{"compound": "L12 TiPt3", "method": "r2SCAN meta-GGA", "ρ_calc [g cm⁻³]": 17.44, "signed distance to the hull of all other phases (positive above) [meV/atom]": -63, "cohesive energy [eV/atom]": 6.35, "electronic DOS g(E_F) [per eV per atom]": 0.25}
{"compound": "Lu2HfS5", "space_group": "C2/m", "method": "r2SCAN+D4", "ρ_calc [g cm⁻³]": 6.08, "signed distance to the hull of all other phases (positive above) [meV/atom]": 29}